## ordered ZrSi$_{0.5}$Ge$_{0.5}$O$_4$ [I-4m2, No. 119]
HSE06 results
remark: doubtful: it includes the strain energy of another functional's geometry
ZrSiO$_4$–ZrGeO$_4$ mixing energy (I41/amd endmembers as reference): 5.625 meV per atom